Calculated properties

Ni at the coincidence interface between Cu(111) and bcc Ta(110) (energetically preferred site, coverage of one solute per 0.78 nm², surface cells matched 14:10, misorientation 10.2°, Ta in-plane strains 3.1% and -2.7%) was studied in r2SCAN (remark: an idealized interface, with no sites tried inside the Ta), where its nearest Cu neighbor distance of the Ni solute equals 2.45 angstrom, its nearest Ta neighbor distance of the Ni solute equals 2.50 angstrom, its Bader partial charge of the Ni impurity atom equals -0.37 e and its V<sub>Voronoi</sub> of the Ni solute equals 13.0 Å3.